DFT results

HSE06-D3(BJ)//r²SCAN+rVV10 predicts that the reaction [C8H17O3P]H* + MoCl5 → [C8H17O3P]MoCl4* + HCl at a full inhibitor layer of octylphosphonic acid (bound by OctPO3H2 + OH* → PC8H18O3* + H2O; 4.1 per nm²) on a-SiO2 (4.1 OH/nm²) (lateral cell area: 1.45 nm²) (remark: not checked against measurements; one patch of a glass that a learned potential made; the slab has a lower form) has a reaction energy (from the separated reactants to the adsorbed products) of 0.86 eV and a reaction energy (from the separated reactants to the separated products) of -0.21 eV.
r²SCAN+rVV10 predicts that the reaction Cu-[C4H11Si]* + HfCl4 → Cu-HfCl3* + [C4H11Si]Cl at a full inhibitor layer of butylsilane (bound by SiH3(nBu) → SiC4H11* + ½ H2; 6.1 per nm²) on bare Cu(111) (1.48 nm² cell) (remark: not checked against measurements; a surface atom is drawn up, over an unknown barrier; from a constrained structure, not a true saddle) has a transition-state energy (relative to the separated reactants) of 6.48 eV and an activation barrier (from the adsorbed state) of 6.79 eV.
transition-state theory on r²SCAN+rVV10 predicts that the reaction Hf(NMe2)4 → Hf(NMe2)3* + NMe2* (Hf(NMe2)4 = tetrakis(dimethylamido)hafnium) at a full inhibitor layer of (dimethylamino)dimethyl(octyl)silane (bound by SiMe2(nOct)(NMe2) → SiC12H28N* + ½ H2; 1.9 per nm²) on bare Ru(0001) (1.57 nm² cell, gas at 10 Pa) (remark: not checked against measurements; from a constrained structure, not a true saddle; the inhibitors move aside, over an unknown barrier; with estimated vibrations) has a log10 of the prefactor of the reaction from the adsorbed state in s⁻¹ (250 °C) of 8.6.
transition-state theory on optB88-vdW//r²SCAN+rVV10 gives the reaction O-H* + Y(MeCp)3 → O-Y(MeCp)2* + MeCpH (Y(MeCp)3 = tris(methylcyclopentadienyl)yttrium) at a full inhibitor layer of butanethiol (bound by BuSH + OH* → C4H9S* + H2O; 3.3 per nm²) on amorphous HfO2 with 6.7 OH per nm² (1.19 nm² cell, gas at 10 Pa) (remark: not checked against measurements; a spectator ligand has slipped on or left its metal; a surface atom is drawn up, over an unknown barrier; an unconfirmed saddle; crowded by its periodic images; one patch of a glass that a learned potential made; with estimated vibrations) a log10 of the rate constant of the reaction from the adsorbed state in s⁻¹ (250 °C) of -7.3.
r²SCAN+rVV10 gives the reaction [C6H5N]H* + Ta(NtBu)(NMe2)3 → [C6H5N]Ta(NtBu)(NMe2)2* + HNMe2 (Ta(NtBu)(NMe2)3 = (tert-butylimido)tris(dimethylamido)tantalum) at a full inhibitor layer of aniline (bound by aniline → C6H6N* + ½ H2; 2.7 per nm²) on clean (110) facet of W (lateral cell area: 1.48 nm²) a Bader charge of the reacting H atom at the transition state of 0.43 e and a Bader charge of the reacting Ta atom at the transition state of 2.45 e.
r²SCAN+rVV10 gives RuO4 adsorbed on a full inhibitor layer of hexafluoroacetylacetone (enol) (bound by Hhfac → C5HO2F6* + ½ H2; 2.8 per nm²), less one molecule per cell, on clean TiN (100) facet (lateral cell area: 1.78 nm²) a shortest distance from the molecule's O to the surface's Ti of 1.74 Å, a height of the precursor's Ru above the undisturbed layer's top heavy atom of -3.4 Å and a net Bader charge of the adsorbed molecule of -2.36 e.
transition-state theory on r²SCAN+rVV10 predicts that the reaction Si-H* + Hf(MeCp)2Me(OMe) → Si-OMe* + HfH(MeCp)2Me (Hf(MeCp)2Me(OMe) = methoxo(methyl)bis(methylcyclopentadienyl)hafnium) on H/Si(100)-(2×1) at one H per dimer atom (1.18 nm² slab cell, gas phase at 10 Pa) (remark: this method missed its lab check on sticking probabilities; a higher saddle may lie on the way; an unconfirmed saddle; from a constrained structure, not a true saddle) has a log10 of the net rate per site in s⁻¹, ignoring competing reactions (150 °C) of -14.6, a log10 of the net rate per site in s⁻¹, ignoring competing reactions (250 °C) of -12.5, a log10 of the net rate per site in s⁻¹, ignoring competing reactions (350 °C) of -11.0 and a log10 of the net rate per site in s⁻¹, ignoring competing reactions (450 °C) of -10.0.